In-Ga-Zn oxide (amorphous, 5:1:3 metal atomic ratio), In atom (neighbours O at 2.20, 2.23, 2.23, 2.25, 2.30 and 2.44 Å; H at 1.88 Å; nearest metal Zn at 3.08 Å; 1.88 Å from the defect) at interstitial H (charge -1; as H on metal; nearest metals In at 1.9 Å, In at 1.9 Å, In at 2.5 Å, In at 2.8 Å and Zn at 3.3 Å) / HSE06 on r²SCAN geometries (remark: such values missed their lab check, which had only other elements; a learned potential made the glass; usually not the lowest form at this charge) / C_Q (e²qQ/h) of ¹¹⁵In: -168 MHz / electric-field-gradient (EFG) asymmetry η: 0.43